{"formula": "a-Si₃N₄ slab terminated by NH₂ (4.3 nm⁻²) and NH (4.3 nm⁻²)", "case": "inhibitor layer of chlorotrimethylsilane (bound by SiMe3Cl + H* → SiC3H9* + HCl), A = 1.16 nm² per cell", "xc": "rev-vdW-DF2//r2SCAN+rVV10", "remark": "r2SCAN+rVV10 missed its lab check on layers' densities and losses; one patch of a glass that a learned potential made; the full layer is unfavourable at 200 °C and 100 Pa; the slab has a lower form; this layer may not form", "saturation coverage (until sites run out or further molecules gain over 0.5 eV less than the first) [molecules per nm²]": 2.6}
{"formula": "bare (110) face of tungsten", "case": "inhibitor layer of benzotriazole (bound by benzotriazole → C6H5N3*), A = 1.48 nm² per cell", "xc": "r2SCAN+rVV10", "remark": "this method missed its lab check on layers' densities and losses; sensitive to the site", "saturation coverage (until sites run out or further molecules gain over 2.0 eV less than the first) [molecules per nm²]": 2.0}